DFT results

[MGGAC] ordered In0.6Al0.2Ga0.2P0.4As0.6 in Pm, no. 6: conduction-band effective mass = 0.15 mₑ